crystal & symmetry & functional & optical absorption edge at 1 μm⁻¹ (direct transitions only) [eV] & calculated onset–gap separation (E$_{onset}$ − E$_{gap}$) [eV] & optical absorption edge at 10 μm⁻¹ (direct transitions only) [eV] & linear absorption coefficient (direct transitions, 589 nm) [per μm] & theoretical maximum power conversion efficiency of a 0.5 μm thick solar cell from direct absorption [%] \\
\hline
triclinic MgCrV(PO$_{4}$)$_{2}$F$_{2}$ & P-1, No. 2 & r2SCAN+U shifted to the HSE06 gap & 3.76 & 0.48 & 3.81 & 0.00 & 0.6 \\